DFT results

With r²SCAN, we obtain for an O atom (bonded to 3 In and 1 Ga; 3.13 Å from the defect) at an O vacancy holding two H (charge +2; as one H on metal and a hydroxyl; the missing O was bonded to 2 In and 1 Zn; nearest metals In at 2.1 Å, Zn at 2.1 Å, In at 2.2 Å, Ga at 2.9 Å and Zn at 3.4 Å) in amorphous InGaZnO4 cooled from the melt at 3 K/ps (remark: such values missed their lab check; a learned potential made the glass) a quadrupole coupling C_Q of ¹⁷O of 2.18 MHz and a field-gradient asymmetry η of 0.89.